Calculated properties

At the GGA-PBE level, GdGaO3 (space group R-3c) shows a V/N of 12 Å³ per atom. According to GGA-PBEsol, In2AlNSb2 (space group I-4m2) (-1% biaxial strain in the (001) plane) has a V/N of 25 Å³ per atom. According to PET-OMat-S+D3(BJ) (machine-learned potential), WMoS2Se2 (space group P-6m2) (-1.5% biaxial strain in the (0001) plane) has a V/N of 18 Å³ per atom. At the GGA-PBEsol level, rhombohedral Cs₂CdSeSO₆ (space group R-3m) (R-3m order with 0% unlike pairs) shows a V/N of 18 Å³ per atom. According to BLYP, B2 AlRh (space group Pm-3m) has a V/N of 14 Å³ per atom. At the MACE-MPA-0 (machine-learned potential) level, Zn4SeTe3 (space group I-42m) shows a V/N of 28 Å³ per atom. According to PET-OMat-S (machine-learned potential), rhombohedral ordered LiCd₀.₅Zn₀.₅P (space group R3m) has a V/N of 18 Å³ per atom. According to GGA-PBEsol, orthorhombic HfNiGe₂Si₂ (space group F222) has a V/N of 15 Å³ per atom. According to SevenNet-l3i5 (machine-learned potential), Li2BiSbO4 (space group Pmma) has a V/N of 14 Å³ per atom. According to MACE-MPA-0 (machine-learned potential), orthorhombic ordered Cd₀.₂₅Zn₀.₇₅ (space group Pmm2) has a V/N of 17 Å³ per atom. At the PET-MAD-S 1.6 (machine-learned potential) level, orthorhombic Ti₂NbVSi₄ (space group Pmmm) (+3% biaxial strain in the (001) plane) shows a V/N of 15 Å³ per atom. According to GGA-PBEsol, monoclinic HfZr₅N₆ (space group P2/m) has a V/N of 12 Å³ per atom.